DFT results

According to PBE, In substituting for Ta in a sheet of TaS2 (14.3% In) has a density of states within about 0.4 eV of the Fermi level of 0.367 states/eV per atom. According to optB88-vdW, Hf3Zr4ON6 (P1) (far pair) has a density of states within about 0.4 eV of the Fermi level of 0.328 states/eV per atom. At the PBE level, the Al<sub>Ge</sub> defect in Ti<sub>3</sub>VSi<sub>2</sub>Ge<sub>2</sub> (Pmmm, #47) (ε<sub>biaxial</sub> = -1.6%, strain plane (001) in the ordered-cell basis, Al doping level 12.5%) shows a density of states within about 0.4 eV of the Fermi level of 0.693 states/eV per atom. According to PBEsol, the V<sub>Hf</sub> (q = 0) defect in HfZrTi<sub>2</sub>N<sub>4</sub> (Pmmm, #47) (calculated in a cell of 32 atoms) has a density of states within about 0.4 eV of the Fermi level of 0.387 states/eV per atom. At the PBE level, TiVCo<sub>2</sub>Si<sub>2</sub> (P2<sub>1</sub>/m, #11) shows a density of states within about 0.4 eV of the Fermi level of 0.792 states/eV per atom. According to r²SCAN, the Co<sub>Ni</sub> defect in CuAl2-type Ta<sub>2</sub>Ni (I4/mcm, #140) (1 in every 8 substituted) has a density of states within about 0.4 eV of the Fermi level of 0.840 states/eV per atom. At the r²SCAN level, Bi substituting for Ta (next to 6 C) in TaMoCN (P3m1) (1 in 8) shows a density of states within about 0.4 eV of the Fermi level of 0.292 states/eV per atom. At the PBEsol level, TaNbVC<sub>2</sub>N (Pm, #6) shows a density of states within about 0.4 eV of the Fermi level of 0.482 states/eV per atom and an energy of mixing from TaNbVN3 and TaNbVC3 in the P-6 structure of 0.914 meV/atom. According to PBEsol, a neutral Au vacancy in Au (I4/mmm) (under +1.6% of biaxial strain in the (001) plane, 27-atom cell) has a density of states within about 0.4 eV of the Fermi level of 0.256 states/eV per atom. At the r²SCAN level, the B<sub>i</sub> (q = 0) defect in B2 NiAl (Pm-3m, #221) (calculated in a cell of 32 atoms) shows a density of states within about 0.4 eV of the Fermi level of 0.389 states/eV per atom. According to rSCAN, BaSrTiNbO6 (Pmmm) has a density of states within about 0.4 eV of the Fermi level of 0.222 states/eV per atom. According to LDA (VWN), C15 HfW<sub>2</sub> (Fd-3m, #227) has a density of states within about 0.4 eV of the Fermi level of 0.464 states/eV per atom. According to r²SCAN, the V<sub>Cu</sub> (q = 0) defect (6-fold site) in SrCu<sub>5</sub> (P6/mmm, #191) (36-atom supercell at +3% (0001) epitaxial strain) has a density of states within about 0.4 eV of the Fermi level of 0.382 states/eV per atom. At the PW91 level, Ag<sub>4</sub>In<sub>7</sub>Bi (Amm2, #38) (remark: doubtful) shows a density of states within about 0.4 eV of the Fermi level of 0.395 states/eV per atom. According to GFN1-xTB (tight binding), the V<sub>W</sub> (q = 0) defect (site 2 of 3) in NbW<sub>3</sub>S<sub>8</sub> (Pmm2, #25) (calculated in a cell of 24 atoms) has a density of states within about 0.4 eV of the Fermi level of 0.526 states/eV per atom. According to LDA, Mo<sub>4</sub>S<sub>3</sub>Te<sub>5</sub> (Pm, #6) has a density of states within about 0.4 eV of the Fermi level of 0.382 states/eV per atom. At the PBE level, Si<sub>5</sub>GeC<sub>4</sub> (Cm, #8) shows a density of states within about 0.4 eV of the Fermi level of 0.170 states/eV per atom. At the PBE level, the Ge<sub>Al</sub> defect (site 5 of 5) in WMoAl<sub>10</sub> (P312, #149) (1 in every 40 substituted) shows a density of states within about 0.4 eV of the Fermi level of 0.209 states/eV per atom. According to r²SCAN, the Hf<sub>Nb</sub> defect in TaNb<sub>2</sub>P<sub>3</sub> (P-6m2, #187) (1 in every 8 substituted) has a density of states within about 0.4 eV of the Fermi level of 0.296 states/eV per atom. At the PBEsol level, TaWAs<sub>2</sub> (Pmm2, #25) shows a density of states within about 0.4 eV of the Fermi level of 0.395 states/eV per atom. At the PBE level, ScOs<sub>2</sub> (P6<sub>3</sub>/mmc, #194) shows a density of states within about 0.4 eV of the Fermi level of 0.915 states/eV per atom. According to PBE+D3(BJ), a neutral Sn vacancy (site 4 of 4) in SnC (R3m) (32-atom cell) has a density of states within about 0.4 eV of the Fermi level of 0.221 states/eV per atom. According to LDA, Ti3Ta3Al2C4 (P-3m1) has a density of states within about 0.4 eV of the Fermi level of 0.295 states/eV per atom. According to r2SCAN+D3(BJ)-ATM, SnPtSSe<sub>3</sub> (P3m1, #156) has a density of states within about 0.4 eV of the Fermi level of 0.134 states/eV per atom.